First-principles data

* extra H atom at an interstitial site near the amorphous Al$_2$O$_3$/amorphous InGaZn$_4$O$_7$ interface, amorphous Al$_2$O$_3$ layer, 1.5 Å away from interface 2, bonded to 1 oxygen when the charge is +1 and to 2 indium when it is -1: HISS (remark: one site in one model; one charge is only metastable; its depth differs with its charge; the same calculation in HSE06 missed its lab check) (+1/-1) charge transition level above the a-InGaZn$_4$O$_7$ VBM 3.92 eV
* interstitial O near the interface of amorphous HfO2 on amorphous InGaZn4O7, 3.3 Å into the amorphous InGaZn4O7 from interface 1, bonded to 1 O + 2 Zn at charge 0, bonded to 1 Hf + 3 Zn at charge -2: HISS (remark: one site in one model; includes a wider rearrangement of the stack; the defect moves or rebonds away from this site; not converged with the cell's size; its depth differs with its charge; the same calculation in HSE06 missed its lab check) (0/-2) charge transition level above the a-InGaZn$_4$O$_7$ VBM 1.98 eV